{"compound": "Ag3AsSe3", "space_group": "R3c", "system": "(0001) plane strained biaxially by -1.5%", "method": "r²SCAN", "hole conductivity effective mass (directional harmonic mean) [mₑ]": 0.454}
{"compound": "Cu2CaGeS2Se2", "space_group": "C2", "method": "r²SCAN", "hole conductivity effective mass (directional harmonic mean) [mₑ]": 0.868}
{"compound": "H5NCl2", "space_group": "Imm2", "system": "under +1.8% shear between [010] and [001]", "method": "rev-vdW-DF2", "remark": "doubtful", "hole conductivity effective mass (directional harmonic mean) [mₑ]": 4.182}
{"compound": "PbMg4S3Se2", "space_group": "I4mm", "method": "PBEsol", "hole conductivity effective mass (directional harmonic mean) [mₑ]": 0.864}
{"compound": "Mg2Ti2Ir2InAl", "space_group": "P-4m2", "system": "(001) plane strained biaxially by -0.5%", "method": "r²SCAN", "hole conductivity effective mass (directional harmonic mean) [mₑ]": 0.664, "median photon energy of the optical transitions [eV]": 2.672, "strain energy [meV per atom]": 0.376, "direction-averaged in-plane stress σip (positive for tension) [GPa]": -0.689}
{"compound": "discandium trisulfide", "space_group": "Fddd", "method": "r2SCAN+D3(BJ)", "hole conductivity effective mass (directional harmonic mean) [mₑ]": 0.468}
{"compound": "Sc6WO12", "space_group": "R-3", "system": "uniaxial strain ε = +2% along [1-100]", "method": "PBEsol", "hole conductivity effective mass (directional harmonic mean) [mₑ]": 1.077, "strain energy [meV per atom]": 2.275, "applied uniaxial stress (σ > 0 for tension) [GPa]": 3.490}
{"compound": "Fr2TeCl6", "space_group": "Fm-3m", "system": "(110) plane strained biaxially by +2.4%", "method": "r²SCAN", "remark": "doubtful", "hole conductivity effective mass (directional harmonic mean) [mₑ]": 2.554}
{"compound": "tricalcium tungstate", "space_group": "P21/c", "system": "uniaxial strain ε = -1.2% along [100]", "method": "MS2", "remark": "doubtful", "hole conductivity effective mass (directional harmonic mean) [mₑ]": 4.461}
{"compound": "LiCd2GaSe3S", "space_group": "Cc", "method": "PBEsol", "hole conductivity effective mass (directional harmonic mean) [mₑ]": 0.347, "energy relative to the Cm ordering with 67% unlike pairs [meV per atom]": 36.39}
{"compound": "PbLaAlS4", "space_group": "P21/m", "system": "on the lattice of BaLaAlS4", "method": "r²SCAN", "hole conductivity effective mass (directional harmonic mean) [mₑ]": 0.975}
{"compound": "C2H18HgN2O12S2", "space_group": "P-1", "system": "at 1 GPa", "method": "LDA", "hole conductivity effective mass (directional harmonic mean) [mₑ]": 3.617}